First-principles data

formula, symmetry, system, method, result
orthorhombic AgKCsSb, Ama2, -, PET-OMat-S (machine-learned potential), formation energy from the elements -0.39 eV atom⁻¹
Sc3VRu4, P4/mmm, "Hf substituting for Sc (14-fold site), 1 in 12", DFT-r2SCAN, length of lattice vector a 3.126 Å; unit-cell edge length c 12.72 Å; mean dopant-site bond length (CN = 14) 2.922 Å; ΔV_atom/V_atom 0.320 %